Computed values

According to hybrid DFT (HSE06), beryllium replacing gallium neighboring magnesium replacing gallium in alpha-gallium nitride (charge -1, spin 1/2, about C1 symmetry, nucleus: Ga with 4 N at 1.94 to 1.96 Å, 1.96 Å from the atom with the most spin) has a CQ(⁶⁹Ga) of 7.22 MHz, an EFG asymmetry parameter η of 0.78, a net unpaired spin inside the atomic Voronoi polyhedron of -0.006 electrons, a PAW-sphere s spin population of the atom of -0.006 electrons, an atomic p spin population ρp (PAW sphere) of -0.011 electrons and a Nd↑ − Nd↓ in the atom's PAW sphere of 0.009 electrons.